Simulation summary

1. iron(III) bromide [R-3]: HSE06 calculated band gap 2.04 eV
2. CHfN2Ti2 [I4/mmm], Se_N, 1/10 substitution: r2SCAN density of states N(E) averaged over approximately EF ± 0.4 eV 0.296 states/eV per atom